Computed values

GGA-PBE gives BaSrMn2O6 [P6_3/mmc] (remark: not the ground state) a largest single-site spin moment (m_max) of 2.688 μ_B. GGA-PBEsol predicts that GeSiN2O [Cm] has a mean atomic volume of 12.9 Å³ per atom. GGA-PBE predicts that a neutral tantalum monovacancy in ordered Ta0.5Nb0.5C [R-3m] (supercell of 28 atoms) has a DOS near E_F (about ±0.4 eV) of 0.293 states/eV per atom. LDA gives the (100) surface of IrPtO4 [P-421m] (9.1 Å film) (remark: doubtful: it includes the strain energy of another functional's geometry) a surface energy σ of 2.17 J/m2. LDA predicts that the (11-20) surface of BaCO3 [R3m] (5.4 Å film) (remark: doubtful: it includes the strain energy of another functional's geometry) has a surface energy σ of 0.57 J/m2. r2SCAN+D3(BJ) gives a free-standing 2D crystal of ordered Sb2S1.5Te1.5 [C2/m] (1 layer thick) an EA of 4.50 eV. PBEsol+D3 predicts that MgZn4S4Se [R3m] has a harmonic average of the effective mass of holes over crystal directions of 0.574 m₀. GGA-PBE predicts that the (001) ZrTi2N3 surface [Immm] (18.6 Å slab) has a mean nearest-neighbour distance of 2.122 angstrom, a height difference between the highest and lowest nuclei in the film of 16.98 angstrom and a closest atom–atom distance of 2.020 angstrom. PET-OMat-S (machine-learned potential) predicts that Au3Y3SeS5 [R3] (remark: doubtful: the cell and its end members may not have kept one structure) has a ΔE_mix vs. P3m1 AuYS2 and P3m1 AuYSe2 of -14.51 meV atom⁻¹. GGA-PBEsol gives a neutral nitrogen monovacancy (site 1 of 2) in Sc2InN3 [Immm] (+2.4% equibiaxial strain in (001) ∥ cubic {110}, supercell size: 30 atoms, pure elemental reservoirs) an energy of formation of 2.73 eV. PET-OMat-S (machine-learned potential) gives a neutral nitrogen monovacancy (next to 2 Ge and 1 Si) in ordered Ge1.5Si1.5N4 [P-6] (28-atom supercell, elemental reference states) an energy of formation of 2.77 eV. GGA-PBE gives a free-standing 2D crystal of Al3In2GaSe6 (remark: doubtful) an EA of 3.70 eV.